Computed values

Within PBEsol, the manganese impurity atom on the (100) facet of copper [Fm-3m] (Mn incorporated in the step-edge row by replacing one Cu, Mn–Mn spacing 7.6 Å along the step, steps running along [011] between 11.4 Å terraces on non-reconstructed vicinal (9 -1 1)) is found to have a vertical distance above the unrelaxed step edge of 0.05 angstrom, a lateral distance from the unrelaxed step edge (positive towards the lower terrace) of -0.02 angstrom and a closest Mn-Cu contact of 2.55 angstrom. the SiH3SiH2* fragmentation step giving SiH3* + SiH2* on an W(110) slab was studied in optB88-vdW//rev-vdW-DF2 (remark: the same calculation in rev-vdW-DF2 missed its lab check; an adsorbate has partly split; the path may rise further; the barrier may be far too high, as the path may not begin at the reactant's lowest pose; only an estimate, as no saddle converged; further bonds break past the saddle), where its energy barrier for the surface reaction from the adsorbed initial state equals 2.01 eV.